With PBE, we obtain for the (0001) surface of BaLa2Au3Si3 (space group P-6m2) an E_vac − E_F of 1.46 eV.
Calculations on the ScAu2(110) surface (space group I4/mmm, #139) with r2SCAN+rVV10 yield an E_vac − E_F of 4.33 eV.
With r2SCAN, we obtain for the Y2MgNi2(310) surface (space group P4/mbm, #127) (no spin) an E_vac − E_F of 3.40 eV.
With r2SCAN, we obtain for the B19 MoIr(001) surface (space group Pmma, #51) an E_vac − E_F of 5.02 eV.
With r2SCAN+rVV10, we obtain for the SrPd3O4(211) surface (space group Pm-3n, #223) an E_vac − E_F of 4.59 eV.
With r2SCAN, we obtain for the CuAl2-type Ta2Ni(101) surface (no spin) an E_vac − E_F of 4.33 eV.
Calculations on the Ca2HfZrSb2(001) surface (space group P-4m2, #115) with r2SCAN+rVV10 yield an E_vac − E_F of 2.40 eV.
Calculations on the Ra3SbN(110) surface (space group Pm-3m, #221) with r2SCAN+rVV10 yield an E_vac − E_F of 1.61 eV.
With r2SCAN+rVV10, we obtain for the Sr2ThC6(1-12) surface (space group P-1, #2) an E_vac − E_F of 2.20 eV.
With r2SCAN, we obtain for the SrTh3Au2(001) surface (space group P4/mmm, #123) an E_vac − E_F of 2.18 eV.
With r2SCAN+rVV10, we obtain for the Ba2InN(151) surface (space group Cmcm, #63) an E_vac − E_F of 1.84 eV.
With PBE, we obtain for the (010) surface of ThRh (space group Cmcm) an E_vac − E_F of 3.86 eV.
Calculations on the CrB-type nickel monoboride(010) surface (no spin) with r2SCAN yield an E_vac − E_F of 5.07 eV.
Calculations on the (11-1) surface of ThP2 (space group P21/m) with r2SCAN+rVV10 yield an E_vac − E_F of 3.83 eV.
Calculations on the (11-22) surface of ZrTe (space group P-6m2) with r2SCAN+rVV10 yield an E_vac − E_F of 3.45 eV.
Calculations on the Ni5S8(100) surface (space group F-43m, #216) (no spin) with PBE yield an E_vac − E_F of 5.38 eV.